DFT results

Calculations on the reaction Mo((CH3)3CN)(N(CH3)2)2* → Mo((CH3)3CN)(N(CH3)2)* + N(CH3)2* on Si-terminated Mo5Si3(110) with harmonic transition-state theory on optB88-vdW//rev-vdW-DF2 (remark: the same calculation in rev-vdW-DF2 missed its lab check on barriers; the barrier may be too low, as DFT didn't follow the whole path) yield a log10 kf(200 °C) in s⁻¹ of 12.6, a log10 kf(300 °C) in s⁻¹ of 12.6 and a log10 kf(400 °C) in s⁻¹ of 12.7.